First-principles data

## hexagonal TaNiGa (space group #189)
SevenNet-l3i5 (machine-learned potential) results
remark: doubtful: it relaxed to a cell whose proportions differ from the given one's by over 8%
bulk modulus: 187 GPa

## tetragonal ZrS (space group #129), under biaxial strain of +3% in the (110) plane
GGA-PBEsol results
calculated band gap: 0.00 eV
experimental value: unstrained ZrS (NaCl type, Fm-3m): band gap 0 eV (a metal, no gap)

## Ta6C (space group P-31m)
LDA results
volume: 16.1 Å³ per atom

## monoclinic TiWRu₂Si₄ (space group #10), fixed TiWNi₂Si₄ cell
mBEEF results
density of states within about 0.2 eV of the Fermi level: 0.592 states/eV per atom

## tetragonal CaMg₂P₂ (space group #139)
TASK results
electron effective mass: 0.29 electron masses

## monoclinic CsHSb₂MoO₉ (space group #14)
r²SCAN results
mean distance from the Sb site to its 4 nearest neighbours: 1.956 Å

## monoclinic C₈H₇SbTe₂ (space group #4), under biaxial strain of -0.5% in the (001) plane
r²SCAN+D3(BJ) results
energy relative to the unstrained cell: 0.112 meV/atom
mean in-plane stress, positive in tension: -0.235 GPa

## triclinic In₂GaBNP₃ (space group #1), under biaxial strain of -2% in the (010) plane
HSE results
longest distance from In to its first shell of neighbours: 2.645 Å
strain normal to the (010) plane: 1.430 %